Calculated properties

[PBEsol] Ti3NbC2N2 in R-3m: density of states within about 0.2 eV of the Fermi level = 0.364 states/eV per atom